Calculated properties

## HF + Si(OH)3(OGa(OH)2(H2O)) → Si(OH)4 + GaF(OH)2(H2O) (in water), 1 mol dm⁻³ in pure water, undissociated forms, no explicit solvent
r²SCAN-D4/SMD//B3LYP-D4 results
remark: checked against only a few measurements; the continuum hydrates HF too weakly
Gibbs energy of reaction at 25 °C: -30.7 kJ/mol

## the aqueous reaction NH3 + Si(OH)2(OSiH3)2 → Si(OH)2(NH2)(OSiH3) + SiH3(OH), undissociated molecules at 1 mol/L in pure water, no explicit solvent
PBE0-D3(BJ)/SMD//B3LYP-D4 results
remark: checked against only a few measurements
Gibbs energy of reaction at 25 °C: 48.8 kJ/mol

## the aqueous reaction HCl + Ta(O)(OH)2(OTa(O)(OH)2) → Ta(O)Cl(OH)2 + Ta(O)(OH)3, undissociated molecules at 1 mol/L in pure water, no explicit solvent
ωB97M-V/SMD//B3LYP-D4 results
remark: checked against only a few measurements
Gibbs energy of reaction at 25 °C: -10.1 kJ/mol
electronic energy of reaction: -4.9 kJ/mol

## aqueous reaction HOOCCOOH + Sn(OH)2(CH3)(OSn(OH)2(CH3)) → Sn(OH)3(CH3) + Sn(OH)2(CH3)(OC(O)(C(O)(OH))), 1 mol dm⁻³ in pure water, undissociated forms, no explicit solvent
PBE0-D3(BJ)/SMD//B3LYP-D4 results
remark: checked against only a few measurements
Gibbs energy of reaction at 25 °C: -25.6 kJ/mol

## the aqueous reaction S(O)2(OH)(OOH) + Si(OH)2(GeH3)2 → H2SO4 + Si(OH)2(GeH3)(OGeH3), undissociated molecules at 1 mol/L in pure water, no explicit solvent
LC-ωPBE-D3(BJ)/SMD//B3LYP-D4 results
remark: checked against only a few measurements
Gibbs energy of reaction at 25 °C: -489.1 kJ/mol

## the aqueous reaction Si(NH2)3(NHCH3) + H2O → CH3(NH2) + Si(OH)(NH2)3, undissociated molecules at 1 mol/L in pure water, no explicit solvent
ωB97M-V/C-PCM//B3LYP-D4 results
remark: checked against only a few measurements
Gibbs energy of reaction at 25 °C: -55.1 kJ/mol

## HCl + Ge(OH)3(NHGe(OH)3) → Ge(OH)3(NH2) + GeCl(OH)3 (in water), 1 mol dm⁻³ in pure water, undissociated forms, no explicit solvent
ωB97M-V/SMD//B3LYP-D4 results
remark: checked against only a few measurements
Gibbs energy of reaction at 25 °C: -48.9 kJ/mol
electronic energy of reaction: -40.7 kJ/mol

## aqueous-phase reaction between SiF3(SnH3) and H2O forming SiF3(OH) and SnH4, 1 mol dm⁻³ in pure water, undissociated forms, no explicit solvent
ωB97M-V/SMD//B3LYP-D4 results
remark: checked against only a few measurements
Gibbs energy of reaction at 25 °C: -95.4 kJ/mol
electronic energy of reaction: -77.6 kJ/mol

## aqueous-phase reaction between HF and SiF(CH2SiH3)3 forming SiH3(CH3) and SiF2(CH2SiH3)2, 1 mol dm⁻³ in pure water, undissociated forms, no explicit solvent
ωB97M-V/SMD//B3LYP-D4 results
remark: checked against only a few measurements; the continuum hydrates HF too weakly
Gibbs energy of reaction at 25 °C: -131.1 kJ/mol
electronic energy of reaction: -123.4 kJ/mol

## the aqueous reaction HF + Si(OH)3(OB(OH)2) → B(OH)3 + SiF(OH)3, undissociated molecules at 1 mol/L in pure water, no explicit solvent
ωB97M-V/C-PCM//B3LYP-D4 results
remark: ωB97M-V favors borates' fluorination far too much, to judge by measurements
Gibbs energy of reaction at 25 °C: -41.3 kJ/mol

## the aqueous reaction HF + Si(OH)2(OSiH3)(CH2CH2CH2NH2) → SiF(OH)2(CH2CH2CH2NH2) + SiH3(OH), undissociated molecules at 1 mol/L in pure water, no explicit solvent
DLPNO-CCSD(T)/CBS//B3LYP-D4 plus ωB97M-V/SMD solvation results
remark: checked against only a few measurements; the continuum hydrates HF too weakly
Gibbs energy of reaction at 25 °C: -24.0 kJ/mol

## reaction of SiF(NH2)2(NHSiH3) with H2SO4 in aqueous solution to form SiH3(NH2) and SiF(NH2)2(OS(O)2(OH)), 1 mol dm⁻³ in pure water, undissociated forms, no explicit solvent
ωB97M-V/C-PCM//B3LYP-D4 results
remark: checked against only a few measurements
Gibbs energy of reaction at 25 °C: -73.6 kJ/mol

## aqueous-phase reaction between H2O and GeH2(SiH3)2 forming GeH2(OH)(SiH3) and SiH4, 1 mol dm⁻³ in pure water, undissociated forms, no explicit solvent
ωB97M-V/SMD//B3LYP-D4 results
remark: checked against only a few measurements
Gibbs energy of reaction at 25 °C: -3.8 kJ/mol
electronic energy of reaction: 14.4 kJ/mol

## the aqueous reaction Si(OH)3(NHCH3) + H2O → CH3(NH2) + Si(OH)4, undissociated molecules at 1 mol/L in pure water, no explicit solvent
PBE0-D3(BJ)/SMD//B3LYP-D4 results
remark: checked against only a few measurements
Gibbs energy of reaction at 25 °C: -49.0 kJ/mol

## aqueous-phase reaction between H2O and SiH(GeH3)2(SiH3) forming Si(OH)(GeH3)2(SiH3) and H2, 1 mol dm⁻³ in pure water, undissociated forms, no explicit solvent
r²SCAN-D4/SMD//B3LYP-D4 results
remark: checked against only a few measurements
Gibbs energy of reaction at 25 °C: -42.1 kJ/mol

## aqueous-phase reaction H2O + Si(OH)2(NH2)(N(SiH3)2) → Si(OH)3(NH2) + SiH3(NHSiH3), 1 mol dm⁻³ in pure water, undissociated forms, no explicit solvent
DLPNO-CCSD(T)/CBS//B3LYP-D4 plus ωB97M-V/SMD solvation results
remark: checked against only a few measurements
Gibbs energy of reaction at 25 °C: -39.9 kJ/mol